{"compound": "Mo3W5", "space_group": "P4/mmm", "method": "DFT (r2SCAN)", "states at the Fermi level per eV per atom of its element (W 5d)": 0.37, "states at the Fermi level per eV per atom of its element (Mo 4d)": 0.43}